DFT results

C₁₀H₄Br₂N₄S₄ (space group P2₁/c) (at 1 GPa) was studied in HSE06+D3(BJ) (remark: without LO-TO splitting), where its highest optical phonon frequency at Γ equals 3264 1/cm.

Within DFT (PBEsol), TlKO (space group C2/m) (-3.6% uniaxial strain along [010], other dimensions held) (remark: without LO-TO splitting) is found to have a highest optical phonon frequency at Γ of 368 1/cm.

W₂Cr₃ (space group C2/m) was studied in PET-OMat-S (machine-learned potential) (remark: without LO-TO splitting), where its highest optical phonon frequency at Γ equals 300 1/cm.

Cd₂ZnTi (space group P4/mmm) was studied in DFT (PBEsol) (remark: without LO-TO splitting), where its highest optical phonon frequency at Γ equals 232 1/cm.

Cu₇Pt₃ (space group Amm2) was studied in EAM (force field) (remark: without LO-TO splitting), where its highest optical phonon frequency at Γ equals 264 1/cm.

BiY₂S (space group Fd3̄m) was studied in PET-OMat-S (machine-learned potential) (remark: without LO-TO splitting), where its highest optical phonon frequency at Γ equals 233 1/cm.

Within DFT (PBEsol), BiLuSr₂O₆ (space group C2/m) (remark: without LO-TO splitting) is found to have a highest optical phonon frequency at Γ of 660 1/cm.

AgHfSi₂ (space group P4/nmm) was studied in HSE06 hybrid DFT (remark: without LO-TO splitting), where its highest optical phonon frequency at Γ equals 310 1/cm.

Within r2SCAN meta-GGA, Ga₂CdHf (space group P4/mmm) (remark: without LO-TO splitting) is found to have a highest optical phonon frequency at Γ of 194 1/cm.

Within SevenNet-l3i5 (machine-learned potential), chromium diphosphide (CrP₂) (space group P6̄m2) (remark: without LO-TO splitting) is found to have a highest optical phonon frequency at Γ of 596 1/cm.

Within SevenNet-0 (machine-learned potential), magnesium antimonate (MgSb₂O₆) (space group P4̄2₁m) (remark: without LO-TO splitting) is found to have a highest optical phonon frequency at Γ of 772 1/cm.

Within PET-OMat-S+D3(BJ) (machine-learned potential), Cd5MgS5Se (space group Cm) (remark: without LO-TO splitting) is found to have a highest optical phonon frequency at Γ of 348 1/cm.